At the EAM (force field) level, Ag4Ni [No. 12] shows an ω_max(Γ) of the simulation cell of 212.9 cm-1.

According to r2SCAN, SrZrN2 [No. 166] has an ω_max(Γ) of the simulation cell of 598.3 cm-1.

At the HSE06 level, MgYInSiO6 [No. 146] shows an ω_max(Γ) of the simulation cell of 761.4 cm-1 and a mixing energy relative to MgY2SiO6 and MgIn2SiO6 in the R-3 structure of 13.12 meV/atom.

At the PBEsol+D3(BJ) level, KLi5F6 [No. 12] shows an ω_max(Γ) of the simulation cell of 606.1 cm-1.

At the MACE-MPA-0+D3(BJ) (machine-learned potential) level, Sr3CaS3O [No. 38] shows an ω_max(Γ) of the simulation cell of 299.9 cm-1 and a mixing energy relative to Sr3CaO4 and Sr3CaS4 in the Cmmm structure of 105.1 meV/atom.

At the PET-OMat-S (machine-learned potential) level, FeVO4 [No. 22] shows an ω_max(Γ) of the simulation cell of 791.4 cm-1.

According to PBEsol, ordered Hf1.5Zr0.5Sb [No. 12] (remark: doubtful: differences from other cells or methods may come from unequal k-meshes, smearings or other settings) has an ω_max(Γ) of the simulation cell of 253.8 cm-1.

According to PBEsol, wurtzite BeS [No. 186] has an ω_max(Γ) of the simulation cell of 610.2 cm-1.

According to PBEsol, BeO [No. 216] has an ω_max(Γ) of the simulation cell of 915.8 cm-1.

At the r2SCAN level, InAl2GaP3As [Amm2] shows an ω_max(Γ) of the simulation cell of 432.0 cm-1 and a mixing energy relative to InGa3P3As and InAl3P3As in the Amm2 structure of -1.565 meV/atom.

At the PBEsol level, RuGe [Pm-3m] shows an ω_max(Γ) of the simulation cell of 252.1 cm-1, a ν_VRH of 0.343, a longitudinal sound speed in the polycrystalline material of 5.703 km s⁻¹, a polycrystalline transverse sound velocity of 2.787 km s⁻¹ and a θD from the mean sound velocity of 391.2 K.

At the PBEsol level, AgMnInTe3 [P1] (-3% biaxial strain in the (100) plane) shows an ω_max(Γ) of the simulation cell of 218.1 cm-1, a maximum site-projected spin moment of 4.089 μ_B, a strain energy per atom of 8.578 meV/atom and an average in-plane stress (σxx + σyy)/2 (tensile > 0) of -1.423 GPa.

According to r2SCAN, Cs2PtH2 [No. 139] has an ω_max(Γ) of the simulation cell of 1979 cm-1.

According to PET-OMat-S (machine-learned potential), ScCoPtAg [Pmmm] has an ω_max(Γ) of the simulation cell of 257.8 cm-1.

According to PET-OMAD-S (machine-learned potential), SrP [No. 12] has an ω_max(Γ) of the simulation cell of 507.7 cm-1.

According to rVV10, Al2S2IBr [No. 1] has an ω_max(Γ) of the simulation cell of 463.3 cm-1.

At the PET-MAD-S 1.6 (machine-learned potential) level, YAuCuIn [No. 44] shows an ω_max(Γ) of the simulation cell of 168.5 cm-1.

At the r2SCAN level, CsRb3AuI2Cl [Pm] shows an ω_max(Γ) of the simulation cell of 107.3 cm-1 and a mixing energy relative to Rb4AuI2Cl and Cs4AuI2Cl in the P2/m structure of 2.717 meV/atom.

At the r2SCAN+D3(BJ)-ATM level, SrCa3Sn2O8 [No. 6] shows an ω_max(Γ) of the simulation cell of 621.5 cm-1 and a mixing energy relative to Ca2SnO4 and Sr2SnO4 in the Pbam structure of 7.019 meV/atom.

According to LDA, ordered Sn0.75Ge0.25Te [No. 221] has an ω_max(Γ) of the simulation cell of 104.5 cm-1.

According to PBEsol, Al6SbAs5 [Cm] has an ω_max(Γ) of the simulation cell of 388.8 cm-1.

According to PET-OMat-S (machine-learned potential), RbBeBr3 [No. 36] has an ω_max(Γ) of the simulation cell of 530.5 cm-1.

According to MACE-MPA-0 (machine-learned potential), Sr2Ni2InSn5 [Amm2] has an ω_max(Γ) of the simulation cell of 212.1 cm-1 and a mixing energy relative to SrNiSn3 and SrNiIn3 in the I4mm structure of -6.249 meV/atom.

According to PBEsol, NbAs [No. 109] has an ω_max(Γ) of the simulation cell of 297.1 cm-1.